{"compound": "Ni₀.₅Fe₀.₅TiO₃", "space_group": "R3̄, #148", "system": "random substitutional alloy", "method": "r²SCAN+U", "mixing energy [meV/atom]": 3.1, "interaction parameter [eV per shared site]": 0.063, "net spin moment [μB/atom]": 0.00, "density [g/cm³]": 4.90, "volume above Vegard's law [%]": 0.0}
{"compound": "WMoB (W fraction 0.5)", "space_group": "I4₁/amd, #141", "system": "random substitutional alloy", "method": "r2SCAN", "mixing energy [meV/atom]": -6.7, "interaction parameter [eV per shared site]": -0.054, "density [g/cm³]": 12.13, "volume above Vegard's law [%]": 0.0}
{"compound": "CdSn₀.₁Si₀.₉P₂", "space_group": "I4̄2d, #122", "system": "random substitutional alloy", "method": "r²SCAN+rVV10", "mixing energy [meV/atom]": 5.1, "interaction parameter [eV per shared site]": 0.227, "density [g/cm³]": 4.10, "volume above Vegard's law [%]": 0.0}
{"compound": "(Y₀.₃₇₅Sc₀.₆₂₅)₂O₃", "space_group": "Ia3̄, #206", "system": "random substitutional alloy", "method": "r2SCAN", "mixing energy [meV/atom]": 29.6, "interaction parameter [eV per shared site]": 0.316, "density [g/cm³]": 4.37, "volume above Vegard's law [%]": 0.1}
{"compound": "In0.25Al0.75N", "space_group": "P63mc", "system": "random alloy", "method": "r2SCAN", "mixing energy [meV/atom]": 53.1, "interaction parameter [eV per shared site]": 0.566, "density [g/cm³]": 4.53, "volume above Vegard's law [%]": -0.2}
{"compound": "Cu₂ZnSi₀.₇₅Sn₀.₂₅S₄", "space_group": "Pmn2₁, #31", "system": "random substitutional alloy", "method": "r2SCAN", "mixing energy [meV/atom]": 5.8, "interaction parameter [eV per shared site]": 0.248, "density [g/cm³]": 4.19, "volume above Vegard's law [%]": 0.0}
{"compound": "ZnSi(As₀.₂₅P₀.₇₅)₂", "space_group": "I4̄2d, #122", "system": "random substitutional alloy", "method": "r2SCAN", "mixing energy [meV/atom]": 5.1, "interaction parameter [eV per shared site]": 0.055, "density [g/cm³]": 3.77, "volume above Vegard's law [%]": -0.1}
{"compound": "Ba0.7Ca1.3CuO3", "space_group": "Immm", "system": "random alloy", "method": "r2SCAN", "mixing energy [meV/atom]": 59.1, "interaction parameter [eV per shared site]": 0.780, "net spin moment [μB/atom]": 0.00, "density [g/cm³]": 5.11, "volume above Vegard's law [%]": 1.1}
{"compound": "Mg₀.₉₃₃Pt₀.₀₆₇S", "space_group": "Fm3̄m, #225", "system": "random substitutional alloy", "method": "r2SCAN", "mixing energy [meV/atom]": 31.0, "interaction parameter [eV per shared site]": 0.995, "density [g/cm³]": 3.17, "volume above Vegard's law [%]": 1.4}
{"compound": "GeSn (Sn fraction 0.367)", "space_group": "Fd3̄m, #227", "system": "random substitutional alloy", "method": "r2SCAN", "mixing energy [meV/atom]": 54.5, "interaction parameter [eV per shared site]": 0.235, "density [g/cm³]": 5.49, "volume above Vegard's law [%]": 0.4}
{"compound": "Cu₂MgSiSe₀.₄₁₇S₃.₅₈₃", "space_group": "Pmn2₁, #31", "system": "random substitutional alloy", "method": "r2SCAN", "mixing energy [meV/atom]": 2.6, "interaction parameter [eV per shared site]": 0.056, "density [g/cm³]": 3.58, "volume above Vegard's law [%]": -0.1}
{"compound": "CuW0.75Mo0.25O4", "space_group": "P-1", "system": "random alloy", "method": "r2SCAN", "mixing energy [meV/atom]": 0.3, "interaction parameter [eV per shared site]": 0.010, "net spin moment [μB/atom]": 0.00, "density [g/cm³]": 7.20, "volume above Vegard's law [%]": -0.1}